First-principles data

r2SCAN meta-GGA gives Ag5SbS6 (C2/m) a spectral reflectance R(λ) at 450 nm of 22 %, a spectral reflectance R(λ) at 550 nm of 20 %, a spectral reflectance R(λ) at 633 nm of 27 % and a spectral reflectance R(λ) at 650 nm of 32 %.